First-principles data

Within r²SCAN+rVV10 shifted to the HSE06 gap, C24H40CoN2Si2 (P-1) is found to have a static refractive index n(0) of 1.69, an ε∞ of 2.86, a refractive index n (λ = 589 nm) of 1.73, a Δn (long-wavelength limit) of 0.072, a birefringence Δn at 589 nm of 0.090 and a photon energy hν at the 1 per micron onset of direct absorption of 3.82 eV.
Within r²SCAN + spin-orbit coupling, Cl6 Na1 Pa1 (R-3) is found to have a VB spin splitting of 0.00 meV, a linear spin-splitting coefficient for holes of 0.00 eV Å, a conduction-band spin splitting Δc of 0.00 meV and a conduction-band spin-splitting constant α of 0.00 eV Å.